SnV4O12 (space group C2) was studied in r2SCAN meta-GGA (remark: signs depend on the cell's orientation), where its piezoelectric matrix element e34 (stress-charge form) equals 0.16 C/m² and its piezoelectric matrix element e36 (stress-charge form) equals -0.15 C/m².
Within r²SCAN+rVV10 and r²SCAN, Al2Ag2TeSe3 (space group C2, monoclinic) (remark: signs depend on the cell's orientation) is found to have a piezoelectric matrix element e34 (stress-charge form) of -0.16 C/m² and a piezoelectric matrix element e36 (stress-charge form) of -0.17 C/m².
AsOF (space group Cc, monoclinic) was studied in r²SCAN+rVV10 and r²SCAN (remark: signs depend on the cell's orientation), where its piezoelectric matrix element e11 (stress-charge form) equals -0.83 C/m², its piezoelectric matrix element e12 (stress-charge form) equals 0.09 C/m², its piezoelectric matrix element e13 (stress-charge form) equals -0.18 C/m², its piezoelectric matrix element e15 (stress-charge form) equals 0.04 C/m², its piezoelectric matrix element e24 (stress-charge form) equals -0.09 C/m² and its piezoelectric matrix element e26 (stress-charge form) equals 0.01 C/m².
Within r2SCAN meta-GGA, Be2TeSe (space group P-4m2, tetragonal) (remark: signs depend on the cell's orientation) is found to have a piezoelectric matrix element e15 (stress-charge form) of -0.29 C/m² and a piezoelectric matrix element e31 (stress-charge form) of -0.28 C/m².
In5AgS8 (space group F-43m, cubic) was studied in r2SCAN meta-GGA (remark: signs depend on the cell's orientation), where its piezoelectric matrix element e14 (stress-charge form) equals -0.14 C/m².
Ba2TeO5 (space group C2, monoclinic) was studied in r2SCAN meta-GGA (remark: signs depend on the cell's orientation), where its piezoelectric matrix element e34 (stress-charge form) equals 0.11 C/m² and its piezoelectric matrix element e36 (stress-charge form) equals 0.02 C/m².
Within r2SCAN meta-GGA, ScAgSeS (space group R3m, rhombohedral) (remark: signs depend on the cell's orientation) is found to have a piezoelectric matrix element e15 (stress-charge form) of 0.25 C/m², a piezoelectric matrix element e22 (stress-charge form) of -0.28 C/m², a piezoelectric matrix element e31 (stress-charge form) of 0.10 C/m² and a piezoelectric matrix element e33 (stress-charge form) of -0.33 C/m².
Within r2SCAN meta-GGA, LuYO3 (space group C2) (remark: signs depend on the cell's orientation) is found to have a piezoelectric matrix element e34 (stress-charge form) of -0.01 C/m² and a piezoelectric matrix element e36 (stress-charge form) of 0.00 C/m².